First-principles data

compound  symmetry  system  method  result
zinc-blende GeSi  F-43m  La on Si's site  DFT (r2SCAN)  distance from the La atom to its nearest neighbour, Ge (charge +1) 2.78 Å; displacement of the La atom from the lattice site (charge +1) 1.14 Å; distance from the La atom to its nearest neighbour, Ge (charge 0) 2.80 Å; displacement of the La atom from the lattice site (charge 0) 1.14 Å; distance from the La atom to its nearest neighbour, Ge (charge -1) 2.79 Å; displacement of the La atom from the lattice site (charge -1) 1.15 Å
ordered Ge₀.₂₅Si₀.₇₅  P4̄m2  La on the Si site (La_Si), ordered alloy, host site 2g (neighbors: 2 × Si, 2 × Ge, ⟨d⟩ = 2.38 Å)  DFT (r2SCAN)  distance from the La atom to its nearest neighbour, Ge (charge +1) 2.81 Å; displacement of the La atom from the lattice site (charge +1) 1.03 Å; distance from the La atom to its nearest neighbour, Si (charge 0) 2.91 Å; displacement of the La atom from the lattice site (charge 0) 0.98 Å; distance from the La atom to its nearest neighbour, Si (charge -1) 2.83 Å; displacement of the La atom from the lattice site (charge -1) 1.09 Å